Calculations on MgMnTeO6 (P-31c) with r²SCAN+U yield a mean Mg Bader volume of 5.1 Å3, a mean Mn Bader volume of 6.6 Å3, a mean Te Bader volume of 8.4 Å3 and a mean O Bader volume of 12.8 Å3.

With r2SCAN meta-GGA, we obtain for Ti2SnS (R3m) a mean Ti Bader volume of 11.3 Å3, a mean Sn Bader volume of 28.0 Å3 and a mean S Bader volume of 20.0 Å3.